compound	space group	functional	minimum optical phonon frequency ω_min at the Γ point (imaginary modes negative) [cm-1]
Mg2Cd4TeSSe4	C2/m	N12	-59.67